First-principles data

Re2YSiC [Cmcm] (uniaxial [001] strain of +1%) was studied in DFT (r2SCAN), where its longest distance from Si to its first shell of neighbours equals 2.493 Å and its mean transverse strain equals -0.340 %.

Within DFT-LDA, sinoite (disilicon dinitride oxide) (uniaxial [100] strain of +1%) is found to have a longest distance from Si to its first shell of neighbours of 1.727 Å and a mean transverse strain of -0.227 %.

Within DFT (PBEsol), Ge3Si2C [Imm2] is found to have a longest distance from Si to its first shell of neighbours of 2.333 Å.

Within DFT (PBE), Ni2Pt2GeSi3 [Pm] ((010) plane strained biaxially by -2%) is found to have a longest distance from Si to its first shell of neighbours of 2.729 Å and a strain normal to the (010) plane of 2.355 %.

Within DFT (PBE), ZnPdSr2Si6 [Cm] (10 GPa) is found to have a longest distance from Si to its first shell of neighbours of 2.467 Å and a change in volume of -9.820 %.

Sc2GeSiO7 [Cm] (-1.6% biaxial strain in the (001) plane) was studied in DFT (PBEsol), where its longest distance from Si to its first shell of neighbours equals 1.663 Å and its strain normal to the (001) plane equals 1.649 %.

ordered Ge1.5Si1.5N4 [Pm] ((001) plane strained biaxially by -2%) was studied in DFT (PBE), where its longest distance from Si to its first shell of neighbours equals 1.768 Å and its strain normal to the (001) plane equals 1.548 %.

Within DFT (r2SCAN), ordered Mo0.75W0.25Si2 [Immm] ((010) plane strained biaxially by +1%) is found to have a longest distance from Si to its first shell of neighbours of 2.651 Å and a strain normal to the (010) plane of -0.329 %.

Within DFT (PBEsol), silicon(IV) oxide (SiO2) [Fddd] is found to have a longest distance from Si to its first shell of neighbours of 1.627 Å.

α-zirconium monosilicide [Pnma] ((010) plane strained biaxially by +1.5%) was studied in DFT (PBE), where its longest distance from Si to its first shell of neighbours equals 2.979 Å and its strain normal to the (010) plane equals -1.155 %.

Within DFT (PBEsol), TiHfGe2Si2 [C2] ((001) plane strained biaxially by +1.2%) is found to have a longest distance from Si to its first shell of neighbours of 3.338 Å and a strain normal to the (001) plane of -0.369 %.

ordered Si0.5Ge0.25Sn0.25 [Cm] (uniaxial [100] strain of -0.5%) was studied in DFT (PBEsol), where its longest distance from Si to its first shell of neighbours equals 2.593 Å and its mean transverse strain equals 0.152 %.

Within DFT (PBEsol), ordered Si0.5Ge0.5 [P2_1/m] ((001) plane strained biaxially by +1%) is found to have a longest distance from Si to its first shell of neighbours of 2.418 Å and a strain normal to the (001) plane of -0.457 %.

Within DFT (r2SCAN), SnGe2SiO8 [Imm2] is found to have a longest distance from Si to its first shell of neighbours of 1.843 Å.

Within DFT (PBEsol), sodium monosilicide (NaSi) [C2/c] ((001) plane strained biaxially by +0.8%) is found to have a longest distance from Si to its first shell of neighbours of 2.484 Å and a strain normal to the (001) plane of -0.664 %.

Ni2Pt3Ge2Si3 [Cmmm] (8 GPa) was studied in PBE+D3(BJ), where its longest distance from Si to its first shell of neighbours equals 2.671 Å and its change in volume equals -5.243 %.

Ni6GeSi5 [Pmm2] was studied in DFT (PBEsol), where its longest distance from Si to its first shell of neighbours equals 2.710 Å.

Ni3CoSi8 [C2/m] (uniaxial [010] strain of +0.5%) was studied in DFT (PBEsol), where its longest distance from Si to its first shell of neighbours equals 2.685 Å and its mean transverse strain equals -0.172 %.

Within DFT (PBEsol), ordered Si0.5Sn0.5 [Cm] ((001) plane strained biaxially by +1%) is found to have a longest distance from Si to its first shell of neighbours of 3.333 Å and a strain normal to the (001) plane of -1.440 %.

Within DFT (PBEsol), SnGeSi4O12 [C2] (2 GPa) is found to have a longest distance from Si to its first shell of neighbours of 1.636 Å and a change in volume of -5.536 %.

Within DFT (PBE), ordered Ge0.5Si0.5O2 [Cmmm] (2 GPa) is found to have a longest distance from Si to its first shell of neighbours of 1.812 Å and a change in volume of -0.849 %.

NiPdSi2 [Pmc2_1] (uniaxial [100] strain of -1.6%) was studied in DFT (PBEsol), where its longest distance from Si to its first shell of neighbours equals 2.688 Å and its mean transverse strain equals 0.646 %.

SnSi11 [Cm] (uniaxial [001] strain of -2.25%) was studied in DFT (PBE), where its longest distance from Si to its first shell of neighbours equals 2.554 Å and its mean transverse strain equals 0.457 %.

VTi2WSi4 [Pmm2] ((001) plane strained biaxially by -0.75%) was studied in DFT (PBE), where its longest distance from Si to its first shell of neighbours equals 3.100 Å and its strain normal to the (001) plane equals 0.899 %.

Within DFT (r2SCAN), K6Si2O7 [P21/c] (+0.8% uniaxial strain along [010]) is found to have a longest distance from Si to its first shell of neighbours of 1.685 Å and a mean transverse strain of -0.274 %.

Within DFT (PBEsol), ordered Ge0.1Si0.9 [Cm] (3 GPa) is found to have a longest distance from Si to its first shell of neighbours of 2.380 Å and a change in volume of -3.025 %.

TaZrSiGe [Pmm2] was studied in DFT (PBE), where its longest distance from Si to its first shell of neighbours equals 3.280 Å.

Within DFT (PBEsol), Ti3TaSi3Ge [Pmm2] ((001) plane strained biaxially by +1.2%) is found to have a longest distance from Si to its first shell of neighbours of 2.961 Å and a strain normal to the (001) plane of -1.201 %.

Mg2GeSiN4 [Pc] (-2% uniaxial strain along [100]) was studied in DFT-LDA, where its longest distance from Si to its first shell of neighbours equals 1.765 Å and its mean transverse strain equals 0.473 %.

TaTiSiGe [Pmmm] ((001) plane strained biaxially by -1.5%) was studied in DFT (PBEsol), where its longest distance from Si to its first shell of neighbours equals 2.996 Å and its strain normal to the (001) plane equals 1.517 %.

Within DFT (PBE), Sn3GeSi2N8 [Pm] ((001) plane strained biaxially by +2%) is found to have a longest distance from Si to its first shell of neighbours of 1.876 Å and a strain normal to the (001) plane of -1.668 %.

Within DFT (PBEsol), C54 titanium disilicide [Fddd] (uniaxial [010] strain of +2%) is found to have a longest distance from Si to its first shell of neighbours of 2.811 Å and a mean transverse strain of -0.120 %.